Within PBEsol ΔSCF on r2SCAN geometries, C on P's site in zinc-blende InP in F-43m (charge -1, atom: P with 4 In at 2.55 to 2.61 Å, 4.1 Å from the defect) (remark: such values missed their lab check, which had only other elements; one k-point can split like atoms by about 0.3 eV) is found to have a core-level P 2p binding-energy shift (relative to the perfect crystal) of -0.28 eV.

Within r2SCAN ΔSCF, Hᵢ-P_Ge in zincblende SiGe (an ordered alloy, charge 0, atom: P with 3 Si at 2.31 Å, part of the defect) (remark: such values missed their lab check, which had only other elements; one k-point can split like atoms by about 0.3 eV) is found to have a core-level P 2p binding-energy shift (relative to P on Ge's site at charge +1) of -1.18 eV, an initial-state part of the P 2p shift (relative to P on Ge's site at charge +1) of -1.22 eV and a final-state (screening) part of the P 2p shift (relative to P on Ge's site at charge +1) of 0.04 eV.

P on N's site next to P on N's site in wurtzite GaN in P63mc (charge +2, atom: P with 4 Ga at 2.26 to 2.53 Å and 1 P at 2.33 Å, part of the defect) was studied in HSE06 ΔSCF on r2SCAN geometries (remark: such values missed their lab check, which had only other elements), where its core-level P 2p binding-energy shift (relative to P on Ga's site at charge +2) equals -4.04 eV.

Within HSE06 ΔSCF on r2SCAN geometries, Fᵢ-P_C in 4H-SiC (4H polytype, charge 0, on the C site with 4 Si at 1.88 to 1.90 Å, atom: P with 4 Si at 2.10 to 2.18 Å and 1 F at 2.25 Å, part of the defect) (remark: such values missed their lab check, which had only other elements) is found to have a core-level P 2p binding-energy shift (relative to P on Si's site at charge +1) of -3.60 eV.

Fᵢ-P_Ge in diamond-cubic Ge (at the measured lattice, charge 0, atom: P with 4 Ge at 2.40 to 2.62 Å, part of the defect) was studied in r2SCAN ΔSCF (remark: such values missed their lab check, which had only other elements; one k-point can split like atoms by about 0.3 eV), where its core-level P 2p binding-energy shift (relative to P on Ge's site at charge +1) equals -0.59 eV, its initial-state part of the P 2p shift (relative to P on Ge's site at charge +1) equals -0.59 eV and its final-state (screening) part of the P 2p shift (relative to P on Ge's site at charge +1) equals 0.00 eV.

The point defect As_Ga in zincblende GaP (charge 0, atom: P with 3 Ga at 2.36 Å and 1 As at 2.47 Å, 2.5 Å from the defect) was studied in HSE06 ΔSCF on r2SCAN geometries (remark: such values missed their lab check, which had only other elements), where its core-level P 2p binding-energy shift (relative to the perfect crystal) equals -0.04 eV.

V_O-P_Si in α-quartz SiO₂ (charge -1, atom: P with 2 O at 1.67 to 1.68 Å and 1 Si at 2.33 Å, part of the defect) was studied in r2SCAN ΔSCF (remark: such values missed their lab check, which had only other elements), where its core-level P 2p binding-energy shift (relative to P on Si's site at charge +1) equals -6.60 eV, its initial-state part of the P 2p shift (relative to P on Si's site at charge +1) equals -5.90 eV and its final-state (screening) part of the P 2p shift (relative to P on Si's site at charge +1) equals -0.70 eV.

C on N's site next to P on Si's site in Si2N2O in Cmc21 (charge 0, atom: P with 1 O at 1.60 Å, 1 C at 1.65 Å and 2 N at 1.67 to 1.68 Å, part of the defect) was studied in HSE06 ΔSCF on r2SCAN geometries (remark: such values missed their lab check, which had only other elements), where its core-level P 2p binding-energy shift (relative to P on Si's site at charge +1) equals -1.90 eV.